Computed values

Zr₂TiIr₃ (space group Immm) / DFT-r2SCAN / absorption cross section per unit volume of a small sphere in water from 400 to 700 nm: 9.4 μm²/μm³ / absorption cross section per unit volume of a small sphere in water from 700 to 1350 nm: 4.1 μm²/μm³
Cs₂Hg₃Br₈ (space group Cm) / r2SCAN+rVV10 / NN Hg–Br separation: 2.50 Å / NN Cs–Br separation: 3.58 Å